Simulation summary

Compound & Theory & Remark & lg(k$_f$/s⁻¹) at 200 °C, site-normalised, unit coverages & lg(k$_f$/s⁻¹) at 300 °C, site-normalised, unit coverages & lg(k$_f$/s⁻¹) at 400 °C, site-normalised, unit coverages & log10 of the reverse rate constant in s⁻¹ at 300 °C, per site at unit coverages \\
\hline
the reaction NH3* + O* → NH2* + OH* on Ru(10-15) & harmonic transition-state theory on rev-vdW-DF2 & this method missed its lab check on barriers & 3.1 & 4.7 & 5.8 & 3.4 \\